(cyclopentadienyl)tris(dimethylamido)zirconium adsorbed on a full inhibitor layer of butanethiol (bound by BuSH + OH* → C4H9S* + H2O; 3.3 per nm²), less one molecule per cell, on amorphous HfO2 surface bearing 6.7 OH groups per nm² (1.19 nm² cell) was studied in optB88-vdW//r2SCAN+rVV10 (remark: not checked against measurements; one patch of a glass that a learned potential made), where its molecular adsorption energy (negative if bound) equals -1.28 eV.
TiBr4 adsorbed on a full inhibitor layer of aniline (bound by aniline → C6H6N* + ½ H2; 4.5 per nm²), less one molecule per cell, on pristine TiN(100) (1.78 nm² cell) was studied in rev-vdW-DF2//r2SCAN+rVV10 (remark: not checked against measurements), where its molecular adsorption energy (negative if bound) equals -0.54 eV.
MoCl5 adsorbed on a full inhibitor layer of phenylphosphonic acid (bound by PhPO3H2 → PC6H6O3* + ½ H2; 2.0 per nm²), less one molecule per cell, on bare W(110) surface (1.48 nm² cell) was studied in rev-vdW-DF2//r2SCAN+rVV10 (remark: not checked against measurements), where its molecular adsorption energy (negative if bound) equals -6.13 eV.
Within r2SCAN+rVV10, MoO2Cl2 adsorbed on a full inhibitor layer of benzoic acid (bound by PhCOOH + OH* → C7H5O2* + H2O; 3.4 per nm²) on amorphous SiO2 surface bearing 4.1 OH groups per nm² (1.45 nm² cell) (remark: not checked against measurements; one patch of a glass that a learned potential made; the slab has a lower form) is found to have a molecular adsorption energy (negative if bound) of -0.48 eV.
H2 adsorbed on a full inhibitor layer of (dimethylamino)dimethyl(octyl)silane (bound by SiMe2(nOct)(NMe2) + H* → SiC10H23* + C2H7N; 2.7 per nm²) on amorphous Al2O3 surface bearing 7.2 OH groups per nm² (1.11 nm² cell) was studied in rev-vdW-DF2//r2SCAN+rVV10 (remark: r2SCAN+rVV10 missed its lab check on layers' densities and losses; includes a surface proton's move; one patch of a glass that a learned potential made; the slab has a lower form), where its molecular adsorption energy (negative if bound) equals -0.12 eV.
Within r2SCAN+rVV10, bis(acetylacetonato)dicarbonylruthenium adsorbed on a full inhibitor layer of bis(dimethylamino)dimethylsilane (bound by SiMe2(NMe2)2 → SiC6H17N2* + ½ H2; 1.9 per nm²) on bare Ru(0001) (1.57 nm² cell) (remark: not checked against measurements) is found to have a molecular adsorption energy (negative if bound) of -0.78 eV.
H2 adsorbed on amorphous Si3N4 with 4.3 NH2 and 4.3 NH per nm², carrying the product of N-H* + CoCp2 → N-Co(C5H5)* + CpH (1.16 nm² cell) was studied in r2SCAN+rVV10 (remark: not checked against measurements; a bond of the adsorbed molecule is much longer than in the gas; includes a rearrangement of the surface; one patch of a glass that a learned potential made; the precursor's own reaction is doubtful; the reference surface relaxed to a lower form; the slab has a lower form), where its molecular adsorption energy (negative if bound) equals -0.39 eV.
Within r2SCAN+rVV10, MoCl5 adsorbed on a full inhibitor layer of butylphosphonic acid (bound by BuPO3H2 → PC4H10O3* + ½ H2; 4.8 per nm²), less one molecule per cell, on bare Pt(111) surface (1.67 nm² cell) (remark: not checked against measurements; the reference layer relaxed to a lower form) is found to have a molecular adsorption energy (negative if bound) of -2.05 eV.
(cyclopentadienyl)trimethoxohafnium adsorbed on a full inhibitor layer of aniline (bound by aniline → C6H6N* + ½ H2; 5.4 per nm²) on bare Cu(111) surface (1.48 nm² cell) was studied in r2SCAN+rVV10 (remark: not checked against measurements), where its molecular adsorption energy (negative if bound) equals -0.53 eV.
Within r2SCAN+rVV10, HfCl4 adsorbed on a full inhibitor layer of 3-hexyne (bound by hexyne + H* → C6H11*; 2.7 per nm²), less one molecule per cell, on a-WO3 surface (4.1 OH nm⁻²) representing the native oxide of tungsten (1.46 nm² cell) (remark: not checked against measurements; one patch of a glass that a learned potential made; the adsorbed precursor has a lower state, perhaps behind a barrier) is found to have a molecular adsorption energy (negative if bound) of -1.03 eV.
Within r2SCAN+rVV10, H2 adsorbed on AlN(0001), with NH2 on three in four of the top Al atoms and NH3 on the rest, carrying the product of N-H* + RuCp2 → N-Ru(C5H5)* + CpH (1.00 nm² cell) (remark: not checked against measurements; the polar slab has an unscreened field; the reference surface relaxed to a lower form) is found to have a molecular adsorption energy (negative if bound) of -0.07 eV.
HfCl4 adsorbed on a full inhibitor layer of aniline (bound by aniline → C6H6N* + ½ H2; 3.9 per nm²), less one molecule per cell, on bare TaN(100), cubic phase, distorted (1.54 nm² cell) was studied in optB88-vdW//r2SCAN+rVV10 (remark: not checked against measurements; its electronic state is in doubt; the ideal slab's distortion is peculiar to this cell), where its molecular adsorption energy (negative if bound) equals -2.67 eV.